Simulation summary

Formula & Symmetry & Method & Result \\
\hline
monoclinic HfV$_{2}$O$_{6}$ & C2/m, no. 12 & r²SCAN+U & computed band gap 1.4 eV \\
orthorhombic K$_{2}$PdS$_{2}$ & Immm, no. 71 & HSE06 hybrid DFT & computed direct band gap 2.82 eV \\